Simulation summary

crystal	space group	theory	remark	net magnetic moment μ [μB/atom]
intermetallic Ti2TcFe	P4/mmm, tetragonal	DFT (r2SCAN)	-	0.17
Na2W2O7	Pmma	DFT (r2SCAN)	the magnetic order is undecided	0.07
neodymium nickel boride Nd3Ni7B2	P63/mmc, hexagonal	DFT (r2SCAN)	4f moments left out	0.00
erbium tin telluride ErSnTe	P4/nmm, tetragonal	DFT (PBEsol)	4f moments left out	0.00
copper vanadium oxide Cu3VO4	C2/c, monoclinic	r2SCAN+U	-	0.00
lanthanum copper phosphide La3Cu3P4	R-3m, rhombohedral	DFT (r2SCAN)	-	0.00
LiBaP	P-6m2	hybrid DFT (HSE06)	-	0.00
CuPd(HCO3)(NO3)3	P21, monoclinic	r2SCAN+U+rVV10	the magnetic order is undecided	0.05